First-principles data

According to r2SCAN+rVV10, the band of the bend of OH bonded to Si (mixed with the Si-O stretch of OH bonded to Si; motion of the slab's own bonds; the higher in wavenumber of 2 such; one mode per cell) at the reacting site after the step O-HfCl3* + iPrOH → O-HfCl2(OiPr)* + HCl (earlier: HfCl4 binds at O-H and loses Cl as HCl) on (101)-oriented alpha-cristobalite SiO2 with 4.9 Q3 Si-OH surface sites per nm² (cell covering 1.6 square nanometres) (remark: not checked against measurements; the product may have lower forms) has an out-of-plane IR intensity per cell of 1.0 km/mol.